{"formula": "Ge1 In1 Pd5", "sg": "P4/mmm", "case": "Zn replacing Pd (Zn_Pd) (12-fold site), substituted fraction x = 1/20", "xc": "PET-MAD-S 1.6 (machine-learned potential)", "ΔE_sub [eV]": 0.22}
{"formula": "Ba1 Cu2 Ni1(11-20) surface", "sg": "R-3m", "case": "6.2 Å thick film", "xc": "PBEsol", "electronic density of states near the Fermi level (within about 0.2 eV) [states/eV per atom]": 0.707}
{"formula": "Al2 Rh3 W1(110) surface", "sg": "P4/mmm", "case": "12.1 Å thick film", "xc": "r2SCAN+SOC", "vacuum work function [eV]": 4.73}
{"formula": "LaNi4Zn2", "sg": "I4/mmm", "xc": "r2SCAN", "average volume per atom [Å³ per atom]": 14.1}
{"formula": "Ge4 Si5 Sn3", "sg": "Pm", "case": "As replacing Ge (As_Ge) (next to 2 Ge and 2 Si), substituted fraction x = 1/8", "xc": "PBEsol", "electronic density of states near the Fermi level (within about 0.4 eV) [states/eV per atom]": 0.151}
{"formula": "Co1 Mo2 Ni2 Si4", "sg": "Imm2", "xc": "PBEsol", "K0 [GPa]": 191}
{"formula": "Zr4Ta2Si5", "sg": "C2/m", "xc": "BEEF-vdW", "E_f [eV per atom]": -0.36}
{"formula": "Cu3 Sr1(11-20) surface", "sg": "R-3m", "case": "8.3 Å thick film", "xc": "LDA (VWN)", "electronic density of states near the Fermi level (within about 0.2 eV) [states/eV per atom]": 0.417}
{"formula": "Ca3Mg2Ga4", "sg": "C2/m", "case": "neutral Ca vacancy (11-fold site), 27-atom cell, from the pure elements", "xc": "PBEsol", "E_form [eV]": 1.95}
{"formula": "RhAg3Zn4", "sg": "P4/mmm", "case": "(110) surface, 10.8 Å film", "xc": "r2SCAN", "vacuum work function [eV]": 4.57}
{"formula": "Co1 P1 Te1(010) surface", "sg": "Pca21", "case": "17.4 Å thick film", "xc": "PBEsol", "CBM depth below vacuum [eV]": 4.57}
{"formula": "Al1 Cu4 La2 Sn3", "sg": "C222", "case": "In replacing Sn (In_Sn) (4-fold site), substituted fraction x = 1/9", "xc": "r2SCAN+SOC", "ΔE_sub [eV]": 0.19}